First-principles data

## pristine Ru(0001), reaction Hf(OtBu)4 → Hf(OtBu)3* + OtBu* (Hf(OtBu)4 = tetrakis(tert-butoxo)hafnium) at a full inhibitor layer of ethanol (bound by EtOH → C2H5O* + ½ H2; 5.7 per nm²), less one molecule per cell,, 1.57 nm² periodic slab model
r2SCAN+rVV10 results
remark: not checked against measurements; from a constrained structure, not a true saddle; the inhibitors move aside, over an unknown barrier
ETS relative to the separated reactants: 2.37 eV
barrier height measured from the adsorbed state: 3.27 eV
ΔETS, inhibited minus uninhibited surface, each at its best site: 4.81 eV